{"formula": "KTlS", "sg": "P3m1, trigonal", "xc": "PET-OMat-S (machine-learned potential)", "formation energy [eV atom⁻¹]": -0.73}
{"formula": "ZrTa3O6", "sg": "R-3", "xc": "SevenNet-0 (machine-learned potential)", "formation energy [eV atom⁻¹]": -2.66}
{"formula": "FrAgCuPo2", "sg": "I-4m2", "xc": "HSE", "formation energy [eV atom⁻¹]": -0.33}
{"formula": "VFeBi", "sg": "P6₃/mmc, hexagonal", "xc": "GGA-PBEsol", "formation energy [eV atom⁻¹]": 0.45}